PBEsol ΔSCF on r2SCAN+rVV10 geometries run on hydroxylated α-Al2O3(0001), with 15.3 bridging OH per nm², C atom (in a molecule with no bond to the surface; bonded to H, 2 C and Ru; one of 8 alike) of intact adsorbed Ru(EtCp)2, coverage 0.73 per nm² (remark: its lab check passed, but had no case like this) finished: C 1s core-level binding energy (CLBE, from the surface's pre-adsorption vacuum level, aligned to one measured peak) = 288.98 eV